We ran r²SCAN+rVV10 on KCa3GaAl2Ge3O14 in Cm, No. 8 and found that its net magnetization is 0.0 μ_B/atom.